DFT results

* zinc oxide (ZnO), +2% uniaxial strain along [1-100]: PBE+U harmonic average of the effective mass of holes over crystal directions 0.597 m_e [measured: unstrained ZnO (wurtzite, P63mc): hole mass = 0.59 m_e]
* LuAuSSe (space group I41md): r²SCAN formation energy from the elements -1.2 eV per atom
* ordered WS₀.₅Se₁.₅, two-dimensional crystal, +3% uniaxial strain in its plane, at right angles to a shortest lattice vector, other dimensions held: SCAN me* 0.28 m_e
* Zn₂NiTi (space group P4/mmm): r²SCAN electronic DOS in a window of about ±0.2 eV centered on the Fermi energy 0.799 states/eV per atom, average Fermi velocity 3.570 10⁵ m/s